Computed values

RPBE predicts that Cl substituting for Al at the Σ3 (112)[1-10] symmetric tilt grain boundary in CsCl-type RhAl (one solute atom per 0.87 nm²) (remark: not checked against measurements) has a min E_seg vs. substitutional solute in bulk RhAl (E_seg < 0: segregation favored) of -0.78 eV.